{"formula": "hexagonal Ru (elemental ruthenium)", "sg": "#194", "case": "neutral lattice vacancy", "xc": "optB86b-vdW on r²SCAN geometries", "remark": "not checked against measurements", "formation energy [eV]": 2.93}
{"formula": "chlorine incorporated in place of oxygen in the amorphous InGaZnO4 network", "case": "EF at CBM, vs. ½Cl2 and ½O2, original O-site coordination: 1 Zn (1.96 Å) + 2 In (2.03, 2.08 Å)", "xc": "DD-PBE0", "remark": "a learned potential made the glass; not checked against measurements; one site in one model", "ΔEf (charge +1) [eV]": 1.78}
{"formula": "Rh(cyclo[C(CHCH3)CHCHCHCH])(ads) on rhodium (111)", "xc": "rev-vdW-DF2", "remark": "this method missed its lab check", "formation energy referenced to solid Rh and gas-phase CH4 and H2 [eV]": 6.20}
{"formula": "CH3C(C)CH3 on Mo(110)", "xc": "r²SCAN+rVV10//rev-vdW-DF2", "remark": "the same calculation in rev-vdW-DF2 missed its lab check", "formation energy referenced to gas-phase CH4 and H2 [eV]": 2.57}
{"formula": "SiHCl on Si-terminated Mo5Si3(110)", "xc": "rev-vdW-DF2", "remark": "this method missed its lab check", "ΔE_form with SiH4, HCl and H2 gases as the energy reference [eV]": -1.79}
{"formula": "NH2 on Ir(111) in the presence of preadsorbed acac (1.9 ligands/nm²)", "case": "1.61 nm² cell, acac: acetylacetonate", "xc": "r²SCAN+rVV10//rev-vdW-DF2", "remark": "the same calculation in rev-vdW-DF2 missed its lab check on clean surfaces", "formation energy referenced to gas-phase NH3 and H2 [eV]": -0.41}